First-principles data

Formula; Symmetry; Functional; Remark; Result
BaSr2CaS4; Cmmm, no. 65; PBEsol; -; "hole effective mass mh* harmonically averaged over directions 0.508 m0; arithmetic mean of the Voigt and Reuss shear moduli 32.71 GPa; Young's modulus E in the Hill approximation 81.36 GPa; maximum zone-centre vibrational frequency of the computational cell 245.0 1/cm; E_mix (ref. BaSr3S4 and BaCa3S4, both Cmmm) -5.211 meV atom⁻¹; isotropic Poisson ratio (VRH) 0.244"
Fr2K2OCl2; I4/mmm, no. 139; r2SCAN+D3(BJ)-ATM; -; hole effective mass mh* harmonically averaged over directions 1.731 m0
MgInAlS4; I-4, no. 82; r2SCAN+D4; doubtful; hole effective mass mh* harmonically averaged over directions 1.635 m0
ordered Sn0.2Si0.8C; Imm2, no. 44; GFN1-xTB (tight binding); doubtful; hole effective mass mh* harmonically averaged over directions 0.867 m0
InAl2PAs2; I-4m2, no. 119; LDA; -; "hole effective mass mh* harmonically averaged over directions 0.205 m0; arithmetic mean of the Voigt and Reuss shear moduli 37.63 GPa; Young's modulus E in the Hill approximation 96.75 GPa; elastic tensor component C11 134.6 GPa; elastic tensor component C12 34.75 GPa"
MgPb2SnTe4; P2/m, no. 10; r2SCAN+rVV10; doubtful: the gap is so narrow that the bands may be inverted; hole effective mass mh* harmonically averaged over directions 0.058 m0
Ba2InBiO6; R-3, no. 148; WC; -; hole effective mass mh* harmonically averaged over directions 1.785 m0
Mg3CdO4; C2/m; mBJ; -; hole effective mass mh* harmonically averaged over directions 1.411 m0
CdGeTeO6; P312; LAK; doubtful; hole effective mass mh* harmonically averaged over directions 1.275 m0
SrBiSbSnO6; R3, no. 146; LDA; -; hole effective mass mh* harmonically averaged over directions 3.353 m0
BaO4IBr; Aea2, no. 41; PBEsol; -; "hole effective mass mh* harmonically averaged over directions 1.338 m0; maximum zone-centre vibrational frequency of the computational cell 729.6 1/cm"
CaMg3Bi2N6; P1; PBEsol; doubtful; hole effective mass mh* harmonically averaged over directions 2.764 m0
BaCaCdAs2; Cmc21, no. 36; LDA; -; hole effective mass mh* harmonically averaged over directions 0.191 m0
Fr2AgSbBr2Cl4; I4/mmm, no. 139; PBEsol; -; "hole effective mass mh* harmonically averaged over directions 0.316 m0; arithmetic mean of the Voigt and Reuss shear moduli 10.46 GPa; Young's modulus E in the Hill approximation 28.02 GPa; elastic tensor component C11 44.99 GPa; elastic tensor component C12 21.10 GPa"
ZrRhBi; F-43m; LDA; -; hole effective mass mh* harmonically averaged over directions 0.350 m0
Rb2Mg2PSb; P4mm, no. 99; BLYP; doubtful; hole effective mass mh* harmonically averaged over directions 0.587 m0
BaZrSi2O7; C2, no. 5; MGGAC; doubtful; hole effective mass mh* harmonically averaged over directions 2.157 m0
Ge2TiCl8; C2/m, no. 12; TASK; -; hole effective mass mh* harmonically averaged over directions 0.667 m0
K2SnPbF6; Pm, no. 6; EV93; doubtful; hole effective mass mh* harmonically averaged over directions 2.658 m0
InGaB2N4; I-42m, no. 121; WC; -; hole effective mass mh* harmonically averaged over directions 0.483 m0
CsKAuP; Ama2, no. 40; BEEF-vdW; -; hole effective mass mh* harmonically averaged over directions 2.148 m0
Al5N2As3; I-4m2, no. 119; r²SCAN; -; hole effective mass mh* harmonically averaged over directions 0.423 m0
TiSnS4; P2221; PBEsol; -; "hole effective mass mh* harmonically averaged over directions 1.583 m0; arithmetic mean of the Voigt and Reuss shear moduli 8.77 GPa; Young's modulus E in the Hill approximation 21.71 GPa; isotropic Poisson ratio (VRH) 0.237; longitudinal wave velocity of the polycrystalline aggregate 2.823 km/s"
Mg2PdO4; Cmmm, no. 65; PBEsol; -; "hole effective mass mh* harmonically averaged over directions 1.865 m0; arithmetic mean of the Voigt and Reuss shear moduli 73.88 GPa; Young's modulus E in the Hill approximation 183.7 GPa; isotropic Poisson ratio (VRH) 0.243; longitudinal wave velocity of the polycrystalline aggregate 6.730 km/s"